{"formula": "BiCa8Sb5", "sg": "I-4, tetragonal", "case": "Al_Sb (site 1 of 2), on 1 of 10 sublattice sites", "xc": "HSE06", "density of electronic states g(E) within roughly 0.4 eV on either side of the Fermi level [states/eV per atom]": 0.196}
{"formula": "Hf2Ti5C2N5", "sg": "P-1, triclinic", "xc": "PBEsol", "density of electronic states g(E) within roughly 0.4 eV on either side of the Fermi level [states/eV per atom]": 0.319}